First-principles data

1. amorphous InGaZnO4 of low density (5.53 g/cm³), O atom (bonded to 1 In and 2 Zn; 3.30 Å from the defect) at an O vacancy holding two H (charge +2; as one H on metal and a hydroxyl; the missing O was bonded to 4 In; nearest metals In at 2.3 Å, In at 2.3 Å, In at 2.3 Å, In at 2.6 Å and Ga at 3.6 Å): LAK on r2SCAN geometries (remark: such values missed their lab check; a learned potential made the glass) C_Q(¹⁷O) 3.95 MHz
2. hafnon (HfSiO4), oxygen monovacancy, net spin moment: 0 μB for charge 0, 1 μB for charge -1: DFT-HSE06 (remark: one charge is never the lowest (negative U)) ε(1-/0) − Ev 6.41 eV, Ec − ε(1-/0) 0.83 eV